We ran PBE+D3(BJ) on Bi₂Sb₂S₃Te₃ (space group Cm, no. 8) (under uniaxial strain of -1.5% in the [010] direction) (remark: doubtful: the gap is so narrow that the bands may be crossed or inverted) and found that its calculated energy band gap is 0.10 eV.